Simulation summary

crystal, system, theory, remark, "EB(Zr 3d, with defect) − EB(Zr 3d, same atom without defect) [eV]"
amorphous ZrO2 on an amorphous Al2O3 substrate, Zr atom (bonded to 6 O at 2.08 to 2.22 Å and 1 H at 2.15 Å; bonded to the added H; 4.8 Å into the amorphous ZrO2 from the interface) at interstitial H (charge -1; 4.0 Å into the amorphous ZrO2 from the interface) in a stack, HSE06 ΔSCF, atoms' shifts narrowly missed their lab check; one small model of the interface; includes a wider rearrangement of the stack, -0.24